According to HSE06, AuAg₂Te₂ (#12) has a density of states within about 0.2 eV of the Fermi level of 0.117 states/eV per atom.